Calculated properties

formula & symmetry & system & method & remark & result \\
\hline
Ca5Ir3O12 & P-62m & Hf substituting for Ca (7-fold site), 1 in 10 & mBEEF & doubtful: the average over energy may be far from the value at the Fermi level itself, and can even change the other way & density of states within about 0.4 eV of the Fermi level 0.459 states/eV per atom \\
At1 K2 La1 O6 & Fm-3m & - & PBEsol & - & electron effective mass 0.39 electron masses \\
Pd4 Y1 Zn8 & C2/m & neutral zinc vacancy (site 1 of 4), 26-atom supercell, referenced to the pure elements & HSE06 & doubtful: it includes the strain energy of another functional's geometry & formation energy 0.92 eV \\
Ba1 O8 V3 & P2$_1$/m & chlorine incorporated on the oxygen sublattice (site 6 of 6), 3.12% Cl substitution & TASK & - & net spin moment of the cell 5 μB; largest spin moment on one atom 1.078 μB \\
ordered Cd$_{0.2}$Hg$_{0.8}$S$_{0.2}$Se$_{0.8}$ & Imm2 & (010) surface plane, slab thickness = 8.6 Å & HSE12s & doubtful: it includes the strain energy of another functional's geometry & surface energy 0.20 J/m² \\
GaBSb2 & R3m & Sn substituting for Ga, 25% Sn & LDA & - & density of states within about 0.4 eV of the Fermi level 0.247 states/eV per atom \\
Cl1 Ni1 O3 Sr2 & - & slab model of the (100) surface, roughly 8 Å in thickness, outermost Ni sites occupied by Co & r2SCAN & - & density of states within about 0.2 eV of the Fermi level 0.123 states/eV per atom; spin polarisation near the Fermi level -33.32 %; largest spin moment on one atom 2.905 μB \\
Au2 Nb3 & I4/mmm & cobalt incorporated on the gold sublattice, 25% Co substitution & r2SCAN & - & lattice constant a 3.347 Å; lattice constant c 15.27 Å; mean distance from the doped site to its 14 nearest neighbours 2.987 Å; change in volume per atom -3.276 % \\
Co5 Fe2 Ir1 & I4/mmm & - & PBEsol+DMFT & - & largest lasting moment of a d shell in the paramagnet 2.407 μB; largest instantaneous moment of a d shell 2.681 μB \\
Co1 Ru3 & P6$_3$/mmc & - & HSE06 & - & calculated band gap 0.00 eV \\
ordered Hf$_2$Fe$_2$IrRhAl$_{1.5}$In$_{0.5}$ & Fmm2 & - & PET-OMat-S (machine-learned potential) & - & bulk modulus 183 GPa \\
Pd7AuNi4Zn4 & Fd-3m & far pair & PBEsol & - & density of states within about 0.4 eV of the Fermi level 1.200 states/eV per atom; spin polarisation near the Fermi level -29.04 %; net spin moment of the cell 2.589 μB; largest spin moment on one atom 0.307 μB \\